DFT results

Calculations on In substituting for Cd in Mg3CdS4 (space group R3m) (under -1.5% of biaxial strain in the (111) plane, 1 in 4) with PBEsol+D3 (remark: doubtful: it includes the strain energy of another functional's geometry) yield a substitutional energy of 1.10 eV.